Calculated properties

formula & system & functional & remark & assigned motion's contribution to the vibrational band [%] \\
\hline
Mo(110) (clean) & band of the bend of CH bonded to two C and two Mo (mixed with the C-C stretch of CH bonded to two C and two Mo; the 6th highest in wavenumber of 7 such; 4 modes per cell) at the reacting site before the step C5H5* + H* → CpH (earlier: CpH dissociates at a bond to H), in-plane cell area of 1.1 nm² & r²SCAN+rVV10 & - & 58 \\
Ru(0001) (clean) & band of the in-plane vibration of H bonded to three Ru (mixed with the bend of NH bonded to three Ru; 2 modes per cell) at the reacting site after the step NH2* → NH* + H* (earlier: NH2 is adsorbed alone), in-plane cell area of 1.0 nm² & r²SCAN+rVV10 & the product may have lower forms & 66 \\
α-cristobalite SiO2(101) with 4.9 single silanols per nm² & band of the bend of OH bonded to Si (mixed with the Si-O stretch of OH bonded to Si; motion of the slab's own bonds; the lower in wavenumber of 2 such; 2 modes per cell) at the reacting site before the step O-Hf(C5H5)(OH)2* + H2O → O-Hf(OH)3* + CpH (earlier: HfCp(NMe2)3 binds at O-H and loses NMe2 as HNMe2, then H2O replaces the grafted group's NMe2 with OH, releasing HNMe2 (twice)), 1.6 nm² cell & r²SCAN+rVV10 & - & 59 \\
adsorbate-free Ge(100) with tilted dimers in a p(2×2) arrangement & band of the rock of CH3 bonded to C (mixed with the rock of CH3 bonded to N; C-C stretch of CH3 bonded to C; the highest in wavenumber of 3 such; 5 modes per cell) at the reacting site after the step Hf(NEtMe)4 → Hf(NEtMe)3* + NEtMe*, in-plane cell area of 1.3 nm² & r²SCAN+rVV10 & the product may have lower forms & 40 \\
OH-terminated amorphous InGaZnO4 (6.9 OH nm⁻²) & band of the bend of OH bonded to Ga and In (mixed with the Si-O stretch of O bonded to Ga and Si; one mode per cell) at the reacting site after the step O-H* + O-SiH3* → (O)2SiH2* + H2 (earlier: SiH3(NiPr2) binds at O-H and loses NiPr2 as HNiPr2), in-plane cell area of 1.2 nm² & r²SCAN+rVV10 & one small patch, and a learned potential made the glass; the product may have lower forms & 48 \\
(-111)-oriented monoclinic HfO2 with a bare surface & band of the rock of CH3 bonded to Si (mixed with the antisymmetric Si-C stretch of CH3 bonded to Si; the 3rd highest in wavenumber of 3 such; one mode per cell) at the reacting site after the step SiMe2(NMe2)2 → SiMe2(NMe2)* + NMe2*, in-plane cell area of 1.3 nm² & r²SCAN+rVV10 & the product may have lower forms & 57 \\
β-phase Si3N4 (0001) surface with areal densities of 6.0 NH2/nm² and 6.0 NH/nm² & band of the symmetric Si-O stretch of O bonded to C and Si (mixed with the motion of the slab's own bonds; the lower in wavenumber of 2 such; one mode per cell) at the reacting site after the step N-H* + Si(nPr)(OMe)3 → N-Si(nPr)(OMe)2* + MeOH, in-plane cell area of 1.5 nm² & r²SCAN+rVV10 & the product may have lower forms; less sure, as it couples to atoms that were held & 15 \\
otherwise H-covered Si(001)-2×1 & band of the B-Cl stretch of Cl bonded to B (mixed with the Si-B stretch of B bonded to two Cl and Si; one mode per cell) at the reacting site after the step BCl3(g) → BCl2* + Cl* (at the two atoms of one dimer (bare Si and bare Si)), 2.4 nm² cell & r²SCAN+rVV10 & the product may have lower forms & 51 \\
Ir(111) (clean) & band of the bend of CH bonded to two C and Ru (mixed with the C-C stretch of CH bonded to two C and Ru; the highest in wavenumber of 5 such; one mode per cell) at the reacting site after the step Ru(EtCp)2 → C14H17Ru* + H* (Ru(EtCp)2 dissociates at a C-H bond of an ethyl's CH3), in-plane cell area of 1.0 nm² & r²SCAN+rVV10 & the product may have lower forms & 45 \\
AlN(10-10), with one NH2 on each top Al and one H on each top N & band of the antisymmetric Al-N stretch of NH bonded to three Al (one mode per cell) at the reacting site before the step N-H* + MoO2Cl2 → N-MoO2Cl* + HCl, 0.9 nm² cell & r²SCAN+rVV10 & less sure, as it couples to atoms that were held & 77 \\